| Crystal | Symmetry | Case | Method | Remark | Defect formation energy [eV] |
|---|---|---|---|---|---|
| Pb2MoWO8 | I-4, tetragonal | Va_Pb⁰ defect (site 2 of 2), 24-atom simulation cell, with respect to the elemental phases | GGA-PBE | doubtful: it includes the strain energy of another functional's geometry | 5.02 |
| AlCl3 | C2/m, monoclinic | Li_i⁰ defect, biaxially strained by +2.4% in the (001) plane, supercell of 32 atoms, chlorine-rich | r2SCAN+rVV10 | doubtful: it includes the strain energy of another functional's geometry | 0.79 |